First-principles data

Formula  Functional  Remark  Energy required to break the bond at T = 0 K [eV]
the gas-phase dissociation SeMe(OtBu) → Se(OtBu) + CH3  B2GP-PLYP-D3(BJ)//ωB97X-D3(BJ)  not checked against measurements  2.42
gas-phase dissociation Ta(NtBu)F → TaF + NtBu  CCSD(T)//ωB97X-D3(BJ)  not checked against measurements; spin-contaminated  6.01